Calculated properties

With r²SCAN, we obtain for a Ga atom (bonded to 4 O; 3.63 Å from the defect) at interstitial H (charge -1; as a hydroxyl; nearest metals In at 2.5 Å, In at 2.7 Å, Zn at 2.8 Å, In at 2.8 Å and In at 3.1 Å) in InGaZnO4 (amorphous, low density, 5.24 g/cm³) (remark: such values missed their lab check; a learned potential made the glass; metals trap two of the electrons, and in HSE06 such forms are almost never as stable as charge +1; includes a lasting rearrangement of the glass) a quadrupole coupling C_Q of ⁷¹Ga of 17.5 MHz and a field-gradient asymmetry η of 0.43.
With r2SCAN+rVV10, we obtain for a top Zn atom (originally bonded to 4 F and 1 O) carrying 1 DME (DME = 1,2-dimethoxyethane) on fluorinated (10-10)-oriented wurtzite ZnO, fluorine areal density 11.9×10¹⁴ cm⁻² (simulation cell with a 1.34 nm² cross-section parallel to the surface) (remark: the surface is metastable, as it has a lower form) a Bader charge of the Zn atom of 1.44 e, a total Bader charge of the ligands of 0.14 e, an outward displacement of the Zn atom of 0.28 Å, a length of the Zn atom's shortest bond to the surface of 1.92 Å and a number of the Zn atom's remaining bonds to the surface of 4.
Calculations on the Σ51 (772)[1-10] symmetric tilt grain boundary in bcc Nb with r²SCAN (remark: not checked against measurements; may depend on the cell's size) yield a work of separation of 3.76 J/m².
Calculations on a freestanding NW (wire axis ∥ [110], D = 1.01 nm) of cobalt silicide (CoSi2) in Fm-3m, no. 225 (24 atoms/cell, cell formula Co8Si16) with r²SCAN (remark: not checked against measurements; magnetic here, unlike the bulk, perhaps spuriously) yield an excess energy over the bulk crystal (0 K) of 0.622 eV/atom and an excess energy per nominal surface area (0 K) of 2.01 J/m².